Computed values

With HSE06-D3(BJ)//r²SCAN+rVV10, we obtain for the etch step (*Ge)SiHCl2 + H2O(g) → *GeH + SiHCl2(OH)(g) (H2O breaking the last Si-Ge back bond) on Ge(111), with one H on each top Ge atom (1.25 nm² cell) (remark: r2SCAN+rVV10 missed its lab check on barriers) an activation barrier (from the adsorbed state) of 1.41 eV, a transition-state energy (relative to the separated reactants) of 1.22 eV, a reverse barrier (from the adsorbed products) of 1.84 eV and an overall barrier (largest rise from any state to a later one, desorption included) of 1.41 eV.